## NiGa in Cmcm
the RPA on two polymorphs (on r2SCAN's orbitals) results
RPA energy relative to the other polymorph: 125 meV per atom